Simulation summary

Within evGW@r²SCAN, GaBP2 [R3m] is found to have a calculated band gap of 1.3 eV.

Within GW (G0W0@PBEsol), Al4AsSb3 [P3m1] is found to have a calculated band gap of 0.9 eV.